Formula	Symmetry	Case	Theory	Remark	S at carrier concentration 1e+18 cm⁻³ and T = 600 K [uV/K]	S at carrier concentration 1e+19 cm⁻³ and T = 600 K [uV/K]	S at carrier concentration 1e+20 cm⁻³ and T = 600 K [uV/K]	S at carrier concentration 1e+21 cm⁻³ and T = 600 K [uV/K]
La₂SrF₈	Cm, #8	n-type carriers	r2SCAN + SOC	The electrons are so heavy that they may hop rather than move in bands, which the calculation assumes	-948	-750	-551	-353
SrBaF₄	I4₁/amd, #141	valence-band holes	r2SCAN + SOC	The holes are so heavy that they may hop rather than move in bands, which the calculation assumes	875	677	479	280